Calculated properties

the aqueous cleavage of the Sn-O bond of Sn(OH)2F-OSn(OH)3 (a cluster model of SnO2) by HCl, 3 further explicit waters, etchant at 1 mol/L, its parts already together, a path on which the metal first binds the new group / r2SCAN-D4/SMD//B3LYP-D4 (remark: this method missed its lab check; the metal has fewer neighbors than in many solids, so may react far more easily than its film; the metal may hold too few waters; ωB97M-V's barriers on metals are below measured ones; forms with a further bridge, which can be much lower, were left out) / free energy of activation ΔG_act (25 °C, max. rise from reactants or any prior minimum): 48.4 kJ/mol / log10 k (Eyring, per bond, k in s⁻¹, 25 °C, 1 M preassociated etchant): 4.3
aqueous Si-N acid hydrolysis of Si(NH2)2(OH)-NHSiH3 (SiN cluster model) with H3O⁺, 6 additional explicit H₂O, etchant at 1 mol L⁻¹, associative reaction path / ωB97M-V/C-PCM//B3LYP-D4 (remark: this method missed its lab check; probably overstates the barrier, as another protonated group would leave first; ωB97M-V's Si-N barriers are far below those from measured etch rates) / free energy of activation ΔG_act (25 °C, max. rise from reactants or any prior minimum): 75.4 kJ/mol / per-bond log10 TST rate (rate in s⁻¹) for 1 M etchant at T = 25 °C: -0.4
Ge–Ge bond rupture on HF2⁻ attack in aqueous medium (germanium represented by the cluster Ge(GeH3)(OH)2–GeH3), 2 extra explicit H2O, [etchant] = 1 M, direct route, no adduct / LC-ωPBE-D3(BJ)/SMD//B3LYP-D4 (remark: this method missed its lab check; ωB97M-V's barriers for Ge and SiGe are far above those from measured etch rates) / free energy of activation ΔG_act (25 °C, max. rise from reactants or any prior minimum): 135.8 kJ/mol / per-bond log10 TST rate (rate in s⁻¹) for 1 M etchant at T = 25 °C: -11.0
bond-breaking attack by aqueous HF, with HCl present, on the Si–O bond of the low-k SiOCH model cluster Si(CH3)2(OH)–OSiH3, 3 additional explicit water molecules, 1 M preassociated etchant, associative pathway / ωB97M-V/C-PCM//B3LYP-D4 (remark: this method missed its lab check) / free energy of activation ΔG_act (25 °C, max. rise from reactants or any prior minimum): 65.2 kJ/mol / log10 k (Eyring, per bond, k in s⁻¹, 25 °C, 1 M preassociated etchant): 1.4
HF2⁻-mediated Hf–O bond cleavage in the Hf(OSiH3)2(OH)-OSiH3 cluster model of hafnium silicate in aqueous solution, plus 3 explicit H2O, etchant conc. 1 M, route beginning with attachment of the incoming group to the metal / ωB97M-V/SMD//B3LYP-D4 (remark: this method missed its lab check; the metal has fewer neighbors than in many solids, so may react far more easily than its film; the metal may hold too few waters; ωB97M-V's barriers on metals are below measured ones; forms with a further bridge, which can be much lower, were left out) / free energy of activation ΔG_act (25 °C, max. rise from reactants or any prior minimum): 63.9 kJ/mol / per-bond log10 TST rate (rate in s⁻¹) for 1 M etchant at T = 25 °C: 1.6
aqueous Si–Si bond cleavage in SiH2F-SiH3 (a cluster model of silicon) by H2O with the assistance of H3PO4, 3 additional explicit H₂O, etchant at 1 mol L⁻¹, associative reaction path / ωB97M-V/C-PCM//B3LYP-D4 (remark: this method missed its lab check; the vibrations don't confirm a saddle) / free energy of activation ΔG_act (25 °C, max. rise from reactants or any prior minimum): 111.9 kJ/mol / per-bond log10 TST rate (rate in s⁻¹) for 1 M etchant at T = 25 °C: -6.8
H3O⁺-mediated Si–O bond hydrolysis in Si(OSiH3)2(CH3)–OSiH3 (low-k SiCOH cluster model) in aqueous solution, 3 additional explicit water molecules, 1 M etchant, associative pathway, not the lowest path found / DLPNO-CCSD(T)/CBS//B3LYP-D4 plus ωB97M-V/SMD solvation (remark: this method missed its lab check; probably too high, as the hydronium must stay beside the bond) / free energy of activation ΔG_act (25 °C, max. rise from reactants or any prior minimum): 108.3 kJ/mol
the aqueous cleavage of the Si-C bond of Si(OH)F2-CH3 (a cluster model of a low-k organosilicate) by F⁻ with NH4⁺, 3 further explicit waters, etchant at 1 mol/L, its parts already together, associative path / DLPNO-CCSD(T)/CBS//B3LYP-D4 plus ωB97M-V/SMD solvation (remark: this method missed its lab check) / free energy of activation ΔG_act (25 °C, max. rise from reactants or any prior minimum): 160.5 kJ/mol / log10 k (Eyring, per bond, k in s⁻¹, 25 °C, 1 M preassociated etchant): -15.3
the aqueous cleavage of the P-O bond of PO(OH)2-OPO(OH)2 (a cluster model of phosphosilicate glass) by HF, 3 further explicit waters, etchant at 1 mol/L, an alternative to the lowest path found, associative path / r2SCAN-D4/SMD//B3LYP-D4 (remark: this method missed its lab check; rough, as a constrained structure stands in for a saddle) / free energy of activation ΔG_act (25 °C, max. rise from reactants or any prior minimum): 97.4 kJ/mol
NH3-mediated Si–N bond hydrolysis in Si(CH3)(NH2)2–NHSiH3 (SiCN cluster model) in water, 3 additional explicit water molecules, 1 M etchant, associative pathway, not the lowest path found / ωB97M-V/SMD//B3LYP-D4 (remark: this method missed its lab check; ωB97M-V's Si-N barriers are far below those from measured etch rates) / free energy of activation ΔG_act (25 °C, max. rise from reactants or any prior minimum): 83.7 kJ/mol
the aqueous cleavage of the Si-B bond of SiH2(OH)-BH3⁻ (a cluster model of boron-doped silicon) by acid hydrolysis with H3O⁺, 3 further explicit waters, etchant at 1 mol/L, direct path with no adduct / ωB97M-V/SMD//B3LYP-D4 (remark: this method missed its lab check; probably too high, as the hydronium must stay beside the bond) / free energy of activation ΔG_act (25 °C, max. rise from reactants or any prior minimum): 71.7 kJ/mol / per-bond log10 TST rate (rate in s⁻¹) for 1 M etchant at T = 25 °C: 0.2 / log_10 of the second-order transition-state theory rate constant per bond in M⁻¹ s⁻¹ (25 °C, dilute limit): 0.2
HCl-mediated aqueous cleavage of the Hf-O bond, doped/mixed HfO2 cluster model Hf(OH)3-OTi(OH)3, reactants plus 3 explicit H2O, preformed etchant complex conc. 1 M, incoming group attaches to the metal first / LC-ωPBE-D3(BJ)/SMD//B3LYP-D4 (remark: this method missed its lab check; the metal has fewer neighbors than in many solids, so may react far more easily than its film; the metal may hold too few waters; ωB97M-V's barriers on metals are below measured ones; forms with a further bridge, which can be much lower, were left out) / free energy of activation ΔG_act (25 °C, max. rise from reactants or any prior minimum): 68.4 kJ/mol / log10 k (Eyring, per bond, k in s⁻¹, 25 °C, 1 M preassociated etchant): 0.8